Calculated properties

adsorbate-free Ge(001)-(2×1) strained biaxially by −3.0% in the surface plane, neutral Te atom on Ge's site, surface supercell of 1.20 nm²; r2SCAN+rVV10; ⟨d(Te–host)⟩ for Te in atomic layer 2 2.69 Å; mean tellurium–host bond length in the third atomic layer under a dimer row 2.79 Å; mean Te–host bond length at a layer-4 site between the dimer rows 2.71 Å; mean Te-host bond distance (Te in the 6th atomic layer) 2.68 Å; mean Te–host bond length at a layer-9 site 2.70 Å